{"formula": "Sn5Hf3S12", "sg": "#6", "xc": "r²SCAN+rVV10", "ΔE_f [eV/atom]": -1.10}
{"formula": "ZrMgY2", "sg": "#166", "xc": "a learned potential, on a structure that the potential relaxed and DFT didn't", "volume after relaxation with a machine-learning interatomic potential instead of DFT [Å^3/atom]": 27.55, "energy of formation ΔE_f from a machine-learned interatomic potential at the geometry optimized with that potential rather than DFT [eV/atom]": 0.076, "energy relative to competing phases from a machine-learning potential, on a geometry optimized with the potential but not with DFT [meV atom⁻¹]": 135}
{"formula": "IrZr5Sb3", "sg": "#193", "xc": "r²SCAN", "volumetric mass density [g/cm^3]": 8.75, "decomposition energy ΔE_d (compound minus competing phases) [meV atom⁻¹]": 37, "energy of cohesion [eV/atom]": 5.64, "electronic DOS g(E_F) [per eV per atom]": 0.82}
{"formula": "BeAl2SiO6", "sg": "I41/amd", "case": "temperature: 300", "xc": "r²SCAN", "κ_L,c(300 K) from DFT (r2SCAN) + phonon BTE [W/m-K]": 25.43}
{"formula": "MgBe7O8", "sg": "P3m1", "case": "(11-20) surface", "xc": "r²SCAN", "VBM depth below vacuum [eV]": 5.45}
{"formula": "Sn2CuCoHf2", "sg": "#122", "case": "temperature: 300", "xc": "r²SCAN", "largest eigenvalue of κ_lat (r2SCAN, phonon BTE, T = 300 K) [W/m-K]": 12.09, "mean κ_lat at room temperature with no phonon–isotope scattering (r2SCAN phonon BTE) [W/m-K]": 12.24, "four-phonon (4ph) share of scattering among the phonons responsible for heat transport at room temperature from the Peierls–Boltzmann equation in r2SCAN [%]": 2.8, "phonon mean-free-path at a normalised accumulated thermal conductivity of 0.5 at room temperature (Peierls–Boltzmann equation, r²SCAN) [nm]": 91.0, "κ_lat along the a axis at room temperature from the phonon Boltzmann equation in r2SCAN [W/m-K]": 11.95, "b-axis lattice thermal conductivity at room temperature from the Boltzmann transport equation with r2SCAN [W/m-K]": 11.95}
{"formula": "Ti6ON", "sg": "#163", "xc": "r²SCAN", "ΔE_f [eV/atom]": -1.30}
{"formula": "AlScCO", "sg": "#186", "xc": "r²SCAN+rVV10", "elastic shear modulus [GPa]": 128, "elastic modulus (E) [GPa]": 314}